Computed values

Task: estimate the PET-MAD-S 1.6 (machine-learned potential) result for Ga3Al4P6Bi (R3m).
Answer: shear modulus (Hill average) 40.29 GPa, Young's modulus (Hill average) 102.0 GPa, elastic constant C11 132.4 GPa, elastic constant C12 47.10 GPa, elastic constant C13 37.54 GPa and elastic constant C33 145.5 GPa

Q: What does PET-MAD-S 1.6 (machine-learned potential) give for HfSrSe3 (P-1)?
A: The shear modulus (Hill average) is 16.79 GPa, the Young's modulus (Hill average) is 42.75 GPa, the Poisson's ratio (Hill average) is 0.273, the longitudinal speed of sound in a polycrystal is 3.015 km/s, the transverse speed of sound in a polycrystal is 1.684 km/s and the elastic Debye temperature is 183.3 K.